Simulation summary

Compound  Space group  Theory  Remark  Result
Pt6La4CaNaAs6  P-3m1  r2SCAN  -  average volume per atom 22.2 Å³ per atom
Sc4TiTaC5  Cm  r2SCAN  the magnetic order is undecided  magnetic moment 0.09 μB/atom
BiGa13As12  R3  r2SCAN  -  magnetic moment 0.00 μB/atom
MgPH  C2  HSE06  -  computed smallest direct gap 2.94 eV; mass density 1.67 g/cc; energy relative to competing phases 15 meV atom⁻¹
Y11Ni60C6  Im-3m  r2SCAN  -  formation energy per atom -0.23 eV/atom
Dy31SbO48  R3  r2SCAN  -  mass density 8.25 g/cc; energy relative to competing phases 19 meV atom⁻¹
SnPt4Rh2Mg5 (106) surface  P4/mmm  r2SCAN  -  r2SCAN E_ads(H2S, molecular) -0.76 eV
Rb3HTe  Pm-3m  G0W0 from r2SCAN  -  computed G₀W₀ quasiparticle band gap 4.71 eV